Simulation summary

[DFT-PBEsol] tungsten mononitride (space group P6_3/mmc): density of states N(E) averaged over approximately EF ± 0.2 eV = 0.315 states/eV per atom
[revPBE] TiNbRu2 (space group P4/mmm): density of states N(E) averaged over approximately EF ± 0.2 eV = 0.753 states/eV per atom, average vF = 3.523 10⁵ m/s
[DFT-PBE] NaLaFeTaO6 (space group F-43m): density of states N(E) averaged over approximately EF ± 0.2 eV = 0.408 states/eV per atom, spin polarization ratio near the Fermi energy = -100 %, maximum spin magnetic moment on a single atom = 0.903 Bohr magnetons
[DFT (LDA)] CoZnO2 (space group P3m1), ε_biax = -1% in the (0001) plane (remark: not the ground state; doubtful: the average over energy may be far from the value at the Fermi level itself, and can even change the other way): density of states N(E) averaged over approximately EF ± 0.2 eV = 0.622 states/eV per atom